## amorphous In-Ga-Zn oxide (In:Ga:Zn = 3:1:1), In atom (neighbours O at 2.08, 2.12, 2.14, 2.15 and 2.22 Å; nearest metal Zn at 3.27 Å; 2.44 Å from the defect) at an O vacancy (charge +2; the missing O was bonded to 3 In; nearest metals In at 2.4 Å, In at 2.5 Å, In at 3.0 Å, Zn at 3.1 Å and In at 3.2 Å)
HSE06 ΔSCF on r2SCAN geometries results
remark: not checked against measurements; a learned potential made the glass; without the cell's charged background, about 0.2 eV higher per unit of positive charge
In 3d core-level shift (CLS) from the mean In binding energy in the pristine film: 0.40 eV

## amorphous SiO2 on amorphous InGaZnO4, In atom (bonded to 5 O at 2.06 to 2.31 Å; 2.4 Å from the defect's centre; 4.5 Å into the amorphous InGaZnO4 from the interface) at C on O's site with added H (charge +7; 4.5 Å into the amorphous InGaZnO4 from the interface) in a stack
HSE06 ΔSCF results
remark: atoms' shifts narrowly missed their lab check; one small model of the interface; includes a wider rearrangement of the stack; an unsure alignment; atoms move off their sites
In 3d CLS vs. the same atom with the defect absent: 1.22 eV

## amorphous In-Zn mixed oxide with a molar In-to-Zn ratio of 1:3, In atom (neighbours O at 2.07, 2.10, 2.17 and 2.21 Å; H at 1.82 Å; nearest metal Zn at 3.13 Å; 1.82 Å from the defect) at an O vacancy holding two H (charge 0; as two H on metals; the missing O was bonded to 1 In and 3 Zn; nearest metals In at 2.0 Å, Zn at 2.1 Å, Zn at 2.1 Å, Zn at 2.3 Å and In at 3.3 Å)
LAK ΔSCF on r2SCAN geometries results
remark: not checked against measurements; a learned potential made the glass
In 3d core-level shift (CLS) from the mean In binding energy in the pristine film: -0.10 eV

## amorphous InGaZnO4, In atom (neighbours O at 2.05, 2.06, 2.07 and 2.13 Å; nearest metal Ga at 3.17 Å; 2.19 Å from the defect) at an O vacancy (charge +2; the missing O was bonded to 3 In; nearest metals In at 2.1 Å, In at 2.2 Å, In at 2.4 Å, Ga at 3.2 Å and In at 3.3 Å)
HSE06 ΔSCF on r2SCAN geometries results
remark: not checked against measurements; a learned potential made the glass; without the cell's charged background, about 0.2 eV higher per unit of positive charge
In 3d core-level shift (CLS) from the mean In binding energy in the pristine film: 0.72 eV

## In-Ga-Zn oxide (amorphous, 4:1:1 metal atomic ratio), In atom (with a share of the trapped electrons; neighbours O at 2.12, 2.15 and 2.21 Å; nearest metal In at 2.99 Å; 1.71 Å from the defect) at an O vacancy with one H 4.0 Å away (charge -1; as H on metal; the missing O was bonded to 4 In; the metals nearest to the vacant site are In at 1.7 Å, In at 1.9 Å, In at 2.0 Å, Zn at 3.7 Å and Ga at 3.8 Å)
LAK ΔSCF on r2SCAN geometries results
remark: not checked against measurements; a learned potential made the glass; metals trap two of the electrons, and in HSE06 such forms are almost never as stable as charge +1; without the cell's charged background, about 0.2 eV higher per unit of positive charge
In 3d core-level shift (CLS) from the mean In binding energy in the pristine film: -0.19 eV

## amorphous In-Zn mixed oxide with a molar In-to-Zn ratio of 1:2, In atom (with a share of the trapped electrons; neighbours O at 2.07, 2.08 and 2.32 Å; nearest metal In at 2.79 Å; 3.04 Å from the defect) at interstitial H (charge -1; as a hydroxyl; nearest metals Zn at 2.3 Å, Zn at 2.4 Å, In at 2.8 Å, Zn at 3.0 Å and In at 3.0 Å)
HSE06 ΔSCF on r2SCAN geometries results
remark: not checked against measurements; a learned potential made the glass; it may ionize in a larger cell; metals trap two of the electrons, and in HSE06 such forms are almost never as stable as charge +1; without the cell's charged background, about 0.2 eV higher per unit of positive charge
In 3d core-level shift (CLS) from the mean In binding energy in the pristine film: -0.28 eV

## zinc-blende CdTe, In–P defect pair (In_Cd–P_Te), charge 0, atom: In with 1 P at 2.51 Å and 3 Te at 2.87 Å, part of the defect
PBEsol ΔSCF on r2SCAN geometries results
remark: such values missed their lab check, which had only other elements
In 3d binding energy minus that of indium substituting for cadmium in charge state +1: -0.48 eV

## amorphous In-Zn mixed oxide with a molar In-to-Zn ratio of 2:1, In atom (neighbours O at 2.14, 2.18, 2.19, 2.20, 2.26 and 2.28 Å; nearest metal In at 2.95 Å), sample 6, generated by quenching, no defect introduced
r2SCAN ΔSCF results
remark: not checked against measurements; a learned potential made the glass
In 3d core-level shift (CLS) from the mean In binding energy in the pristine film: -0.15 eV